Computed values

optB88-vdW//rev-vdW-DF2 gives the reaction C6H6* → CHCHCHCHCHCH* on Ir(100) (remark: not checked against measurements) a reaction energy for separately adsorbed reactants and products of 0.31 eV. r²SCAN+rVV10 predicts that the reaction Al-O + HCl → Al-Cl + H-O of one molecule with one Al-O bond in Al₂SiO₅ glass (at one 1.91 Å bond picked as typical, with the attacked Al bonded to 6 O, and the leaving O to 3 Al at angles of 95° and 164° to the bond) (remark: this method missed its lab check on reaction energies; a learned potential made the glass; other bonds change too; the search is unsure in glasses with a metal; the molecule falls apart with no barrier) has a reaction energy ΔE referenced to the isolated molecule and the bare glass, negative if favorable of 0.88 eV. rev-vdW-DF2 predicts that the elementary step NH₃(ads) + Cl(ads) → NH₂(ads) + HCl(ads) on the Al-terminated (101̄1) surface of Ni₂Al₃ (remark: not checked against measurements) has a reaction energy for separately adsorbed reactants and products of 1.28 eV. r²SCAN+rVV10//rev-vdW-DF2 predicts that the reaction AlH(CH3)Cl* → Al(CH3)Cl* + H* on Al/Cu-terminated η2-CuAl(001) (axes b < c < a) (remark: this method puts whole depositions too far uphill) has a reaction energy for separately adsorbed reactants and products of 0.48 eV. rev-vdW-DF2 gives AlH(CH₃)I* → AlH(CH₃)* + I*, Al/Cu-terminated θ-CuAl₂(101) (remark: this method puts whole depositions too far uphill) a reaction energy for separately adsorbed reactants and products of -0.09 eV. optB88-vdW//rev-vdW-DF2 predicts that the reaction HfH(cyclo[CCHCHCHCH])* → Hf(cyclo[CCHCHCHCH])* + H* on Hf/N-terminated HfN(100) (remark: this method puts whole depositions too far uphill) has a reaction energy for separately adsorbed reactants and products of 0.93 eV. r²SCAN+rVV10 predicts that the reaction Si-N + H2 → Si-H + H-N of one molecule with one Si-N bond in Hf₂Si₂O₅N₂ glass (at one 1.69 Å bond picked as typical, with the attacked Si bonded to 2 O and 2 N, and the leaving N to 3 Si at angles of 120° and 151° to the bond) (remark: this method missed its lab check on reaction energies; a learned potential made the glass; other bonds change too; the search is unsure in glasses with a metal; the attacked bond doesn't fully break) has a reaction energy ΔE referenced to the isolated molecule and the bare glass, negative if favorable of 1.47 eV. r²SCAN+rVV10//rev-vdW-DF2 gives Ni(CH₂CHCH₂)₂_ad → Ni(CH₂CHCH₂)_ad + CH₂CHCH₂_ad on Ni-precovered NiSi₂(111) (Si-term., 15.6 Ni_ad/nm²) (1.15 nm² cell) (remark: this method puts whole depositions too far uphill; an adsorbed state may be short-lived) a reaction energy for separately adsorbed reactants and products of -0.11 eV. rev-vdW-DF2//r²SCAN+rVV10 gives the ligand transfer F* + AlCl(CH3)2 → Cl* + AlF(CH3)2, which hands Cl to a top Ga atom (originally bonded to 5 F) on GaF₃(011̄2) slab at its fivefold-coordinated site (2.01 nm² cell) (remark: not checked against measurements; the ligand ends on another atom) a reaction energy from the most stable bound state found to the separated products of 2.23 eV. rev-vdW-DF2//r²SCAN+rVV10 predicts that the reaction O-Zr(NMe2)3* + O → O-Zr(NMe2)2(NMeCH2)* + OH (hydrogen abstraction by a radical; following O-H* + Zr(NMe2)4 → O-Zr(NMe2)3* + HNMe2; the grafted Zr is bonded to one O and one OH of the surface) on α-cristobalite SiO₂(101) with 4.9 Q3 silanols (single Si-OH) per nm² (1.63 nm² cell) (remark: not checked against measurements; the starting surface has a lower form) has a reaction energy at the most stable site found, from separated reactants to separated products of -0.86 eV. optB88-vdW//rev-vdW-DF2 gives bond scission in adsorbed SiCl₂CH₂CHCH₂ yielding SiClCH₂CHCH₂* + Cl* on the Ni/Si termination of NiSi(010) (Miller indices for b < a < c) (remark: not checked against measurements) a reaction energy for separately adsorbed reactants and products of -0.12 eV. optB88-vdW//rev-vdW-DF2 predicts that the reaction C2H4* → 2 CH2* on Al-terminated NiAl(100) (remark: not checked against measurements) has a reaction energy for separately adsorbed reactants and products of -0.49 eV.